compound	system	theory	yttrium–silicon separation (3 closest Si atoms neighbouring Y or its initial position) [Å]	Y–Si distance (4th nearest Si among the neighbors of Y and of its original site) [Å]
diamond cubic elemental silicon	substitutional Y (YSi), q = -1, Y displaced from the lattice site after relaxation	DFT-r2SCAN	2.79	2.88